VTe₂ (P3̄m1, #164) was studied in r²SCAN+D4, where its shear modulus equals 18 GPa and its elastic modulus equals 45 GPa. Al₅Rh₃Fe₂ (P4/mmm, #123) was studied in r²SCAN, where its shear modulus equals 92 GPa and its elastic modulus equals 233 GPa. Within r²SCAN, FeTaB (Pnma, #62) is found to have a shear modulus of 187 GPa and an elastic modulus of 455 GPa. Within r²SCAN, Cr8GaGe3C4 (Pmm2) is found to have a shear modulus of 83 GPa and an elastic modulus of 211 GPa. Na7AgPd4Te8 (Pmn21) was studied in r²SCAN, where its shear modulus equals 9 GPa and its elastic modulus equals 25 GPa. Within r²SCAN+rVV10, PbFCl-type PrOCl (P4/nmm, #129) is found to have a shear modulus of 42 GPa and an elastic modulus of 108 GPa. Within r²SCAN+U, MnNbO3 (P-1) is found to have a shear modulus of 59 GPa and an elastic modulus of 158 GPa. Within r²SCAN, CaMgMnN2 (P3m1) is found to have a shear modulus of 75 GPa and an elastic modulus of 184 GPa. Within r²SCAN+rVV10, BiTlTe₂ (R3̄m, #166) is found to have a shear modulus of 20 GPa and an elastic modulus of 51 GPa. CuMnN (P4/mmm) was studied in r²SCAN, where its shear modulus equals 90 GPa and its elastic modulus equals 226 GPa. Within r²SCAN, RuAlO₄ (P2₁/c, #14) is found to have a shear modulus of 116 GPa and an elastic modulus of 300 GPa. GaFeGe₂ (C2/m, #12) was studied in r²SCAN, where its shear modulus equals 19 GPa and its elastic modulus equals 53 GPa.